Formula	Case	Theory	Remark	Energy change on moving the solute from a substitutional site in bulk Cu to the most stable segregation site [eV]
Cl solute at a Σ7 (111) twist boundary in fcc Cu	solute concentration at the boundary of 1 atom/1.16 nm²	r2SCAN	this method missed its lab check	-0.61